Calculated properties

| crystal | system | functional | remark | Bader effective charge of the Zn being attacked [e] | Bader charge on the leaving O atom [e] | Bader charge of the molecule-derived O [e] | q_Bader(transferred H) [e] |
|---|---|---|---|---|---|---|---|
| amorphous ZnSnO3 | reaction Zn-O + H2O → Zn-OH + H-O of one molecule with one Zn-O bond, at one 2.06 Å bond picked as typical, with the attacked Zn bonded to 4 O, and the leaving O to 3 Zn and 1 Sn at angles of 86°, 109° and 118° to the bond, in the product | r²SCAN+rVV10 | a learned potential made the glass; other bonds change too | 1.30 | -1.32 | -1.30 | 0.65 |